DFT results

| crystal | case | method | remark | result |
|---|---|---|---|---|
| tetragonal polymorph of HfO2 (P42/nmc) with 6.25% of its cations replaced by Y, one cation plane normal to the polar phase's b axis being filled before the adjacent one is started, and 1.56% of its O sites left vacant to balance the charge | unstrained Hf30Y2O63 supercell | r²SCAN+rVV10 | the tetragonal cell is distorted, and is tetragonal only on average | mean Bader net atomic charge on yttrium 2.26 e; mean Bader net atomic charge on hafnium 2.73 e; mean Bader net atomic charge on oxygen -1.37 e |
| non-polar orthorhombic (Pbcn) HfO2 with Y on 3.12% of the cation sites and Nb on 3.12% of the cation sites | stress-free, one quasi-random Hf30YNbO64 cell | r²SCAN+rVV10 | - | mean Bader net atomic charge on yttrium 2.27 e; mean Bader net atomic charge on hafnium 2.74 e; mean Bader net atomic charge on niobium 2.91 e; mean Bader net atomic charge on oxygen -1.36 e |
| tetragonal polymorph of ZrO2 (P42/nmc) with 12.5% of its cations replaced by Y, one cation plane normal to the polar phase's b axis being filled before the adjacent one is started, and 3.12% of its O sites left vacant to balance the charge | unstrained Zr28Y4O62 supercell | r²SCAN+rVV10 | - | mean Bader net atomic charge on yttrium 2.25 e; mean Bader net atomic charge on zirconium 2.69 e; mean Bader net atomic charge on oxygen -1.36 e |
| tetragonal polymorph of ZrO2 (P42/nmc) with 6.25% of its cations replaced by Y, one cation plane normal to the polar phase's b axis being filled before the adjacent one is started, and 1.56% of its O sites left vacant to balance the charge | unstrained Zr30Y2O63 supercell | r²SCAN+rVV10 | - | mean Bader net atomic charge on yttrium 2.26 e; mean Bader net atomic charge on zirconium 2.69 e; mean Bader net atomic charge on oxygen -1.35 e |
| Y- and Ta-codoped o-Hf0.5Zr0.5O2 (Pca2₁), Y at 6.25% and Ta at 6.25% of the cation sublattice | (001) film, biaxial strain ε = 0%, one quasi-random cation arrangement in a Hf14Zr14Y2Ta2O64 cell | r²SCAN+rVV10 | - | mean Bader net atomic charge on yttrium 2.25 e; mean Bader net atomic charge on hafnium 2.73 e; mean Bader net atomic charge on zirconium 2.69 e; mean Bader net atomic charge on tantalum 3.04 e; mean Bader net atomic charge on oxygen -1.35 e |
| antipolar orthorhombic (Pbca) Hf0.5Zr0.5O2 with Y on 18.8% of the cation sites and compensating vacancies on 4.69% of the O sites | stress-free, one quasi-random Hf13Zr13Y6O61 cell | r²SCAN+rVV10 | the antipolar phase is strongly distorted; a more distorted form of the stress-free antipolar phase is lower | mean Bader net atomic charge on yttrium 2.25 e; mean Bader net atomic charge on hafnium 2.72 e; mean Bader net atomic charge on zirconium 2.69 e; mean Bader net atomic charge on oxygen -1.37 e |
| Y-doped tetragonal (P42/nmc) Hf0.5Zr0.5O2 with Y on 6.25% of cation sites and compensating vacancies on 1.56% of O sites | epitaxially strained to the (111) plane of the polar phase at 0% biaxial strain, in its own lowest-energy orientation, single Hf15Zr15Y2O63 SQS | r²SCAN+rVV10 | - | mean Bader net atomic charge on yttrium 2.26 e; mean Bader net atomic charge on hafnium 2.73 e; mean Bader net atomic charge on zirconium 2.70 e; mean Bader net atomic charge on oxygen -1.36 e |
| polar orthorhombic (Pca21) Hf0.5Zr0.5O2 with Y on 12.5% of the cation sites and W on 6.25% of the cation sites | stress-free, one quasi-random Hf13Zr13Y4W2O64 cell | r²SCAN+rVV10 | - | mean Bader net atomic charge on yttrium 2.25 e; mean Bader net atomic charge on hafnium 2.73 e; mean Bader net atomic charge on zirconium 2.68 e; mean Bader net atomic charge on tungsten 3.12 e; mean Bader net atomic charge on oxygen -1.34 e |
| non-polar orthorhombic (Pbcn) HfO2 with Y on 6.25% of the cation sites, compensating vacancies on 1.56% of the O sites and uncompensated vacancies on 1.56% of the O sites | cell and ions relaxed to zero stress, single Hf30Y2O62 SQS cell | r²SCAN+rVV10 | an electronic state is unsure | mean Bader net atomic charge on yttrium 2.24 e; mean Bader net atomic charge on hafnium 2.69 e; mean Bader net atomic charge on oxygen -1.37 e |